alpha-aluminium oxide [R-3c], calcium substitutional on aluminum neighboring a zirconium substitutional on aluminum, charge +1, spin 1/2, about C1 symmetry, nucleus: Al with 6 O at 1.80 to 2.01 Å, 1.97 Å from the atom with the most spin
functional: r2SCAN on HSE06 geometries
remark: the isotropic part lacks core polarization
a_iso(²⁷Al): -13.6 MHz
b(²⁷Al) = (A_∥ − A_iso)/2: -0.53 MHz